Simulation summary

r²SCAN predicts that a neutral missing Au atom (next to 5 In and 1 Sb) in Au$_4$In$_3$Sb in #139 (32-atom simulation cell) has an average displacement of first-nearest-neighbor atoms away from the defect site of 0.037 Å and a displacement d$_{max}$ of the most displaced host atom of 0.193 Å. r²SCAN gives a neutral Al-on-Zr antisite defect in ZrTa$_2$Al$_4$ in #139 (28-atom simulation cell) an average displacement of first-nearest-neighbor atoms away from the defect site of -0.060 Å and a displacement d$_{max}$ of the most displaced host atom of 0.170 Å. PBEsol predicts that a neutral missing Hf atom in HfTiFeIr in #216 (32-atom simulation cell) has an average displacement of first-nearest-neighbor atoms away from the defect site of -0.018 Å and a displacement d$_{max}$ of the most displaced host atom of 0.116 Å. r²SCAN gives a neutral missing Hf atom (next to 6 C) in Hf$_2$Ta$_2$C$_3$N in #47 (32-atom simulation cell) an average displacement of first-nearest-neighbor atoms away from the defect site of 0.017 Å and a displacement d$_{max}$ of the most displaced host atom of 0.072 Å. r²SCAN predicts that a neutral Al-on-Cu antisite defect in Cu$_2$Al$_5$ in #166 (49-atom simulation cell) has an average displacement of first-nearest-neighbor atoms away from the defect site of 0.033 Å and a displacement d$_{max}$ of the most displaced host atom of 0.101 Å. PBEsol gives a neutral Ir-on-Fe antisite defect (next to 4 Fe and 4 Ir) in TiFe$_2$Ir in #216 (32-atom simulation cell) an average displacement of first-nearest-neighbor atoms away from the defect site of 0.065 Å and a displacement d$_{max}$ of the most displaced host atom of 0.090 Å. r²SCAN gives a neutral missing O atom (next to 1 Mn, 1 Sb and 1 Sn) in MnSn$_2$SbO$_8$ in #65 (24-atom simulation cell) an average displacement of first-nearest-neighbor atoms away from the defect site of 0.007 Å and a displacement d$_{max}$ of the most displaced host atom of 0.393 Å. r²SCAN gives a neutral Ge vacancy (site 5 of 6) in Sn4Ge3 in P1 (28-atom cell) (remark: doubtful: a label or description may not fit the structure that was computed) an average displacement of first-nearest-neighbor atoms away from the defect site of -0.539 Å. r²SCAN predicts that a neutral Ca vacancy in CaMnIn5 in P4/mmm (28-atom cell) has an average displacement of first-nearest-neighbor atoms away from the defect site of -0.095 Å and a displacement d$_{max}$ of the most displaced host atom of 0.143 Å. r²SCAN gives a neutral Sc vacancy in Sc2CoAl3 in P63/mmc (36-atom cell) an average displacement of first-nearest-neighbor atoms away from the defect site of 0.000 Å and a displacement d$_{max}$ of the most displaced host atom of 0.136 Å. r²SCAN gives a neutral missing As atom in Al$_4$AsSb$_3$ in #121 (32-atom simulation cell) an average displacement of first-nearest-neighbor atoms away from the defect site of -0.127 Å and a displacement d$_{max}$ of the most displaced host atom of 0.851 Å. r²SCAN predicts that a neutral missing Pt atom in Ca$_2$PtAu in #225 (32-atom simulation cell) has an average displacement of first-nearest-neighbor atoms away from the defect site of 0.052 Å and a displacement d$_{max}$ of the most displaced host atom of 0.052 Å. r²SCAN predicts that a neutral missing W atom (site 1 of 2) in TiWN$_2$ in #156 (32-atom simulation cell) has an average displacement of first-nearest-neighbor atoms away from the defect site of -0.087 Å and a displacement d$_{max}$ of the most displaced host atom of 0.363 Å. PBEsol predicts that a neutral In-on-Au antisite defect (3-fold site) in Ca$_3$Au$_4$Zn$_2$In$_2$ in #164 (33-atom simulation cell) has an average displacement of first-nearest-neighbor atoms away from the defect site of 0.021 Å and a displacement d$_{max}$ of the most displaced host atom of 0.444 Å. r²SCAN+rVV10 gives a neutral missing Te atom (site 3 of 3) in NbW$_3$S$_5$Te$_3$ in #156 (36-atom simulation cell) an average displacement of first-nearest-neighbor atoms away from the defect site of 0.130 Å and a displacement d$_{max}$ of the most displaced host atom of 0.430 Å. r²SCAN predicts that a neutral Cd-on-Pb antisite defect (site 6 of 6) in Pb$_6$Cd$_2$SeTe$_7$ in #6 (32-atom simulation cell) has an average displacement of first-nearest-neighbor atoms away from the defect site of -0.131 Å and a displacement d$_{max}$ of the most displaced host atom of 0.204 Å. r²SCAN gives a neutral Pt vacancy in SrLaPt2P2 in P-3m1 (24-atom cell) an average displacement of first-nearest-neighbor atoms away from the defect site of 0.090 Å and a displacement d$_{max}$ of the most displaced host atom of 0.093 Å. r²SCAN gives a neutral Mo-on-Nb antisite defect (next to 4 Mo and 4 Nb) in Nb$_2$VMo in #216 (32-atom simulation cell) an average displacement of first-nearest-neighbor atoms away from the defect site of -0.034 Å and a displacement d$_{max}$ of the most displaced host atom of 0.036 Å. rVV10 gives a neutral missing S atom (site 4 of 4) in TaWV$_2$S$_8$ in #187 (36-atom simulation cell) an average displacement of first-nearest-neighbor atoms away from the defect site of -0.019 Å and a displacement d$_{max}$ of the most displaced host atom of 0.040 Å. rVV10 gives a neutral missing In atom in InHS in #2 (24-atom simulation cell) an average displacement of first-nearest-neighbor atoms away from the defect site of -0.767 Å and a displacement d$_{max}$ of the most displaced host atom of 1.357 Å. r²SCAN predicts that a neutral S-on-P antisite defect in CuPS in #62 (24-atom simulation cell) has an average displacement of first-nearest-neighbor atoms away from the defect site of 0.072 Å and a displacement d$_{max}$ of the most displaced host atom of 0.203 Å. r²SCAN gives a neutral missing Sn atom in Zr$_5$Sn$_3$Si in #193 (36-atom simulation cell) an average displacement of first-nearest-neighbor atoms away from the defect site of -0.006 Å and a displacement d$_{max}$ of the most displaced host atom of 0.086 Å. r²SCAN predicts that a neutral Ca vacancy (next to 10 Ca and 2 Y) in Ca8Y in I4/mmm (27-atom cell) has an average displacement of first-nearest-neighbor atoms away from the defect site of -0.018 Å and a displacement d$_{max}$ of the most displaced host atom of 0.211 Å. r²SCAN predicts that a neutral missing Y atom in Y$_2$Pd$_6$B in #225 (36-atom simulation cell) has an average displacement of first-nearest-neighbor atoms away from the defect site of -0.037 Å and a displacement d$_{max}$ of the most displaced host atom of 0.045 Å.